| Crystal | Space group | System | Theory | Remark | Result | measured |
|---|---|---|---|---|---|---|
| Ba2GeTe2Se2 | P2_1/m, #11 | - | r2SCAN+rVV10 | - | magnetic moment 0.0 μB/atom | - |
| LiCN | Pnma | - | r2SCANh | - | calculated least direct gap 7.05 eV; density 1.05 g/cm³; energy above competing phases 304 meV/atom | density 1.075 g/cm³ (298 K) |
| HfSnO4 (hafnium tin oxide) | P2/c, #13 | temperature: 300, grain: 20 | r²SCAN | - | lattice thermal conductivity in its best direction at 300 K by the Boltzmann equation in r2SCAN 18.11 W/(m K); mean lattice thermal conductivity with one isotope of each element at 300 K by the Boltzmann equation in r2SCAN 16.18 W/(m K); share of the heat-carrying phonons' scattering that is by four-phonon collisions at 300 K by the Boltzmann equation in r2SCAN 2.7 %; free path beyond which half of the heat is carried at 300 K by the Boltzmann equation in r2SCAN 76.0 nm; lattice thermal conductivity along a at 300 K by the Boltzmann equation in r2SCAN 17.02 W/(m K); lattice thermal conductivity along b at 300 K by the Boltzmann equation in r2SCAN 13.01 W/(m K) | - |
| Sn8Te7S | R3m, #160 | - | r2SCAN+rVV10 | - | volume 31 Å³/atom | - |
| Ti8O13 | R-3 | - | r²SCAN | - | shear modulus 83 GPa; Young's modulus 215 GPa | - |
| Na2HgGeO4 | I-4, #82 | - | r2SCAN, of the electrons alone, at long wavelengths | - | birefringence 0.103; refractive index 1.871 | - |
| olivine-type Mg2SnS4 | - | - | HSE | - | calculated band gap 3.2 eV | band gap 2.05 eV (orthorhombic, approximate) |
| LaSbTe | Pnma, #62 | (101) slab | r2SCAN+rVV10 | - | surface energy 0.8 J/m2 | - |
| melilite-type Ba2MnSi2O7 | - | - | r2SCAN+U | with a line 94% as strong at 973 cm⁻¹ | strongest infrared line 888 cm⁻¹ | - |
| Y2AgHg intermetallic | Fm-3m, #225 | - | r²SCAN | - | formation energy -0.5 eV/atom | - |
| HoFe2B2 | I4/mmm | - | r²SCAN | 4f moments left out; the magnetic order is undecided | largest atomic moment 1.78 μB; magnetisation 0.63 T; size of the spin polarisation at Fermi level 23 %; lead of parallel spins over the best other order 5 meV per magnetic atom | - |
| AgZnGaPo3 | Cm, #8 | - | r2SCAN+rVV10 | - | shear modulus 14 GPa; Young's modulus 39 GPa | - |
| In3GaP4 (indium gallium phosphide) | P-43m, #215 | - | r2SCAN with the gap of HSE06, with independent particles | - | film's extinction coefficient k at 193 nm 2.88; film's refractive index n at 193 nm 1.97 | - |
| Cu2ZnSiS4 | Pmn2_1, #31 | - | r²SCAN | - | lattice thermal conductivity along a at 300 K by the Boltzmann equation in r2SCAN 7.62 W/(m K); lattice thermal conductivity along b at 300 K by the Boltzmann equation in r2SCAN 6.52 W/(m K); lattice thermal conductivity along c at 300 K by the Boltzmann equation in r2SCAN 8.58 W/(m K); free path beyond which half of the heat is carried at 300 K by the Boltzmann equation in r2SCAN 199.1 nm; mean lattice thermal conductivity with one isotope of each element at 300 K by the Boltzmann equation in r2SCAN 7.63 W/(m K); share of the heat-carrying phonons' scattering that is by four-phonon collisions in r2SCAN at 300 K 13.5 % | - |
| Zr4Zn2O (zirconium zinc oxide) | C2/m, #12 | (100) slab | GGA-PBEsol | - | work function 3.9 eV | - |
| pyrochlore Y2Hf2O7 | Fd-3m | - | r2SCAN0 | - | electronic permittivity 3.80; lowest optical vibration at Γ 57 cm⁻¹; highest vibration at Γ, with the longitudinal shift 824 cm⁻¹ | - |